- Ni2HfGe2 (I4/mmm), Cu substituting for Ni, 10% Cu: DFT (PBEsol) D(E) averaged from about 0.4 eV below to about 0.4 eV above EF 0.540 states/eV per atom
- Cu4SnPb7 (P-43m): PET-OMat-S (machine-learned potential) isotropic shear modulus μ (Hill approximation) 12.33 GPa, VRH Young's modulus 33.85 GPa, highest Gamma-point phonon wavenumber of the calculated cell 113.7 1/cm, E_mix (ref. CuSn2 and CuPb2, both Fm-3m) 2.494 meV per atom, VRH Poisson's ratio 0.372, longitudinal sound velocity vl (polycrystalline) 2.479 km s⁻¹
- hexagonal Ge2 Ni3 Pd3 Si1 (P-62m): N12 (remark: doubtful: it includes the strain energy of another functional's geometry) enthalpy of formation -0.68 eV per atom
- tetragonal Al4 Ba1 Pt4 (I4/m), (101) surface, 8.2 Å thick layer: r2SCAN+SOC (remark: doubtful) D(E) averaged from about 0.2 eV below to about 0.2 eV above EF 0.417 states/eV per atom
- hexagonal Cu1 Ni2 Ru1 (P-6m2), (11-20) surface, 6.4 Å thick layer: DFT (PBEsol) D(E) averaged from about 0.2 eV below to about 0.2 eV above EF 1.577 states/eV per atom
- orthorhombic Al6 Cu1 Ru5 (Immm): DFT (r2SCAN) D(E) averaged from about 0.4 eV below to about 0.4 eV above EF 0.491 states/eV per atom
- orthorhombic Ag1 In1 Te2 (Pna2_1), (010) surface, 13.6 Å thick layer: hybrid DFT (HSE06) mean nearest-neighbour distance 2.766 Å, slab thickness between the outermost nuclei 12.34 Å, closest atom–atom distance 2.671 Å
- L12 FePd3, (311) surface, 4.6 Å thick layer: HSE03 (remark: doubtful: the cells may be in different spin or electronic states, so their differences needn't come from the stated change) work function Φ 4.70 eV
- Cd3Ga2GeO8 (Cm): DFT (r2SCAN) calculated widest DOS gap near the Fermi level EF 1.034 eV, calculated HOMO-LUMO energy gap ΔEHL 1.034 eV
- monoclinic Ga1 Nb1 O4 (P2/c), vanadium at the Nb position, 1 out of 8: hybrid DFT (HSE06) lattice parameter a 4.586 Å, length of lattice vector b 5.566 Å, c 4.914 Å, mean distance between the dopant and its 6 nearest neighbours 1.908 Å, change in cell volume per atom -0.922 %
- tetragonal Sr1 Te2 (I4/mcm), neutral Sr vacancy (V(Sr)), 48 atoms per supercell: DFT (r2SCAN) average outward displacement of the defect's nearest neighbors -0.004 Å, largest host-atom relaxation distance 0.106 Å
- rhombohedral ordered PbSnS1.5Se0.5 (R-3m): DFT-LDA lowest optical phonon frequency at Γ (imaginary shown as negative) 30.67 1/cm